Computed values

Within DFT-PBEsol, ordered Hf0.5Zr1.5PbAs in P3m1, trigonal is found to have a density of states within about 0.2 eV of the Fermi level of 0.741 states/eV per atom.
Within SOGGA, Sr2MnNbO6 in Fm-3m, cubic (initial space group I4/mmm) is found to have a calculated band gap of 0.00 eV.
Cs2LiFeC6N6 in Fm-3m, cubic was studied in PBEsol+DMFT, where its largest lasting moment of a d shell in the paramagnet equals 0.929 μB and its largest instantaneous moment of a d shell equals 1.614 μB.
Within DFT (r2SCAN), Ni4SiGe3 in Pm (-1.5% biaxial strain in the (010) plane) is found to have a density of states within about 0.2 eV of the Fermi level of 0.257 states/eV per atom and a mean in-plane stress, positive in tension of -2.869 GPa.
Within hybrid DFT (HSE06), LaPd4Ga in Cmmm, orthorhombic is found to have a calculated band gap of 0.00 eV.
Mn4P2O9 in Pnma was studied in PBEsol+SOC, where its net magnetic moment equals 1.33 μB/atom.
Within HSE12s, Pb3Cl2Br4 in P-3m1, trigonal is found to have a calculated band gap of 3.43 eV.
ZrS2I2 in P-1 was studied in SevenNet-0+D3(BJ) (machine-learned potential), where its shear modulus (Hill average) equals 7.70 GPa, its Young's modulus (Hill average) equals 20.70 GPa and its Poisson's ratio (Hill average) equals 0.344.